Calculated properties

Task: estimate the r2SCAN+D3(BJ) result for Sr2Ca4TeSe5 (space group C2).
Answer: computed energy gap 2.33 eV

Task: estimate the MVS result for Mg2HgGe (space group Fm-3m, cubic).
Answer: computed energy gap 0.00 eV